DFT results

Within GGA-PBEsol, hafnium titanium vanadium oxide (Hf2TiVO8) in No. 12 (-1.6% isotropic strain within the (001) plane) is found to have a V/N of 11.1 Å^3/atom.
Within LDA, InGaAsBi in No. 160 is found to have a V/N of 29.4 Å^3/atom.
TiHfSrBaO6 in No. 25 (-1.5% isotropic strain within the (001) plane) was studied in LDA, where its V/N equals 12.6 Å^3/atom.
Within PET-OMat-S (machine-learned potential), InGaTeSe in P2/m (at 2 GPa) is found to have a V/N of 25.4 Å^3/atom.